DFT results

At the GGA-PBE level, O substituting for N (next to 4 Al) in InAl2N3 (Cmc21) (8.33% O) shows a unit-cell edge length a of 3.258 angstrom, a b lattice parameter of 17.27 angstrom, a unit cell dimension c of 5.298 angstrom, a doped-site bond distance d_avg, averaged over the 4 nearest neighbours of 2.027 angstrom and a volumetric strain based on volume per atom of 1.285 %. According to PBE0@PBE, NaYS2(11-20) surface (#166) (8.0 Å thin film) has an ionisation energy of 6.12 eV. According to r²SCAN, a neutral zirconium-site vacancy in a sheet of ZrS2 (Zr-rich case, periodic cell with 36 atoms) (remark: doubtful: it includes the strain energy of another functional's geometry) has a formation energy of 7.70 eV. According to GGA-PBEsol, Zr2NiZnAl2 (#12) has a density of states N(E) averaged over approximately EF ± 0.2 eV of 0.735 states/eV per atom. According to r²SCAN, a neutral N vacancy (next to 6 Zr) in Hf3Zr2N5 (R-3m) (30-atom cell, from the pure elements) has a formation energy of 3.48 eV. At the HSE level, Sc2Al3InN6 (#8) (remark: doubtful: it includes the strain energy of another functional's geometry) shows an energy of mixing ΔE_mix (reference states: Sc5InN6 and Al5InN6, both in space group C2/m) of 98.71 meV atom⁻¹. According to r²SCAN+D3(BJ), NaZnSb (#129) (remark: doubtful: it includes the strain energy of another functional's geometry) has an E_form of -0.40 eV atom⁻¹. At the PET-OMat-S (machine-learned potential) level, Heusler FeCo2Ge shows an atomic volume of 11.8 Å³ per atom.